First-principles data

| Formula | Space group | Method | Lowest optical phonon at the zone centre (negative if imaginary) [cm⁻¹] |
|---|---|---|---|
| iridium gallium germanide (IrGaGe$_{2}$) | Cmcm | MACE-MPA-0 (machine-learned potential) | 56.46 |
| scandium hafnium germanide (Sc$_{2}$HfGe$_{2}$) | P4/mbm | PET-OMAD-S (machine-learned potential) | 90.87 |